Computed values

hexagonal BiBa [#187] | r2SCAN+D3(BJ) | calculated band-gap energy 0.00 eV
Au2ZnSiS3Te [Cm], on the lattice of Au2CdSiS3Te | PBEsol | calculated band-gap energy 0.26 eV
rhombohedral Ni2PdPt [#166], FM ordering | r2SCAN | calculated band-gap energy 0.00 eV
Al2Ti5C3 MAX phase, +2% biaxial (11-20) strain at constant perpendicular cell length | HSE12 | calculated band-gap energy 0.00 eV